First-principles data

| crystal | case | functional | remark | result |
|---|---|---|---|---|
| gas-phase reaction NbI5 → NbI4 + I | - | a collision-limit estimate on PBE0-D3(BJ) with Lindemann falloff | not checked against measurements | log10 of the upper limit to the rate constant in s⁻¹ at 300 °C in 100 Pa of N2 2.7 |
| two-atom system of uncharged He and Ca in free space | lowest electronic state found, relative to the separate atoms | scalar-relativistic PBE0 | not checked against measurements | potential energy of interaction with the atoms 0.25 Å apart 681.0 eV; potential energy of interaction with the atoms 0.3 Å apart 472.3 eV; potential energy of interaction with the atoms 0.35 Å apart 334.8 eV; potential energy of interaction with the atoms 0.4 Å apart 241.9 eV; potential energy of interaction with the atoms 0.45 Å apart 178.4 eV; potential energy of interaction with the atoms 0.5 Å apart 134.5 eV |